Computed values

Formula	Case	Theory	Remark	Result
bare amorphous HfO2 substrate	reaction Hf(NEtMe)4 → Hf(NEtMe)3* + NEtMe* (Hf(NEtMe)4 = tetrakis(ethylmethylamido)hafnium), surface cell area 1.19 nm², p = 10 Pa	transition-state theory on r2SCAN+rVV10	this method missed its lab check on sticking probabilities; crowded by its periodic images; one patch of a glass that a learned potential made; the adsorbed molecule has a nearly broken bond	base-10 logarithm of the per-site net rate in s⁻¹ at 150 °C, assuming no competing reactions 4.1; base-10 logarithm of the per-site net rate in s⁻¹ at 250 °C, assuming no competing reactions 4.1; base-10 logarithm of the per-site net rate in s⁻¹ at 350 °C, assuming no competing reactions 4.0; base-10 logarithm of the per-site net rate in s⁻¹ at 450 °C, assuming no competing reactions 4.0
clean (110) facet of W	reaction Hf(NMe2)4 → C8H23HfN4* + H* (by C-H scission; Hf(NMe2)4 = tetrakis(dimethylamido)hafnium) at a full inhibitor layer of (dimethylamino)trimethylsilane (bound by SiMe3(NMe2) → SiC5H14N* + ½ H2; 2.0 per nm²), less one molecule per cell,, surface cell area 1.48 nm², p = 10 Pa	transition-state theory on r2SCAN+rVV10	not checked against measurements; an unconfirmed saddle; with estimated vibrations	base-10 logarithm of the per-site net rate in s⁻¹ at 150 °C, assuming no competing reactions 4.1; base-10 logarithm of the per-site net rate in s⁻¹ at 250 °C, assuming no competing reactions 4.1; base-10 logarithm of the per-site net rate in s⁻¹ at 350 °C, assuming no competing reactions 4.0
amorphous SiO2 with 4.1 OH/nm²	reaction O-H* + MoO2Cl2 → O-MoO2Cl* + HCl at a full inhibitor layer of butylphosphonic acid (bound by BuPO3H2 + OH* → PC4H10O3* + H2O; 3.4 per nm²), less one molecule per cell,, surface cell area 1.45 nm², p = 10 Pa	transition-state theory on optB88-vdW//r2SCAN+rVV10	not checked against measurements; an unconfirmed saddle; one patch of a glass that a learned potential made; the separated products may be too high; the slab has a lower form; with estimated vibrations	base-10 logarithm of the per-site net rate in s⁻¹ at 250 °C, assuming no competing reactions 0.8; base-10 logarithm of the per-site net rate in s⁻¹ at 400 °C, assuming no competing reactions 0.6; base-10 logarithm of the per-site net rate in s⁻¹ at 550 °C, assuming no competing reactions 0.5
clean (100)-oriented TiN surface	reaction Ru(EtCp)2 → C14H17Ru* + H* (by C-H scission, on the surface's metal atoms; Ru(EtCp)2 = bis(ethylcyclopentadienyl)ruthenium) at a full inhibitor layer of CF3COOH (bound by CF3COOH → C2O2F3* + ½ H2; 5.6 per nm²), surface cell area 1.78 nm², p = 10 Pa	transition-state theory on rev-vdW-DF2//r2SCAN+rVV10	not checked against measurements; from a constrained structure, not a true saddle; the final products' energy is unknown; with estimated vibrations	base-10 logarithm of the per-site net rate in s⁻¹ at 150 °C, assuming no competing reactions -44.8; base-10 logarithm of the per-site net rate in s⁻¹ at 250 °C, assuming no competing reactions -36.4; base-10 logarithm of the per-site net rate in s⁻¹ at 350 °C, assuming no competing reactions -30.7